hexagonal AlN(10-10) on cubic Ag₂O(100) by r²SCAN+rVV10 -> minimum atom–atom distance between film and substrate 1.80 Å, interfacial dipole 1.07 eV
cubic Laves phase YRh₂(110) on cubic La₂Hf₂O₇(110) by r²SCAN+rVV10 -> minimum atom–atom distance between film and substrate 2.16 Å, interfacial dipole 1.18 eV